Simulation summary

ScZr₈Co₉Ni₃Sn₉ (space group #157), double counting: fixed, bands: pbesol, kelvin: 600; PBEsol+DMFT at 600 K with a fixed double counting, paramagnetic; band gap of the paramagnetic state from DMFT: 0.0 eV; correlation-induced mass enhancement calculated with DMFT: 1.67; electronic specific heat coefficient γ per formula unit from dynamical mean-field theory: 144.1 mJ/(mol K²); largest long-time local moment (z component, paramagnetic DMFT): 0.60 μB; largest DMFT instantaneous local moment m_inst along the spin quantisation axis: 1.48 μB